binary-encounter-Bethe (BEB) theory on G0W0 levels//ωB97X-D3(BJ) gives gaseous Nb(NtBu)Cl (name: (tert-butylimido)chloroniobium) (remark: not checked against measurements) a peak total electron-impact ionisation cross-section of 23.7 Å² and a peak position of the electron-impact ionization cross section of 69 eV.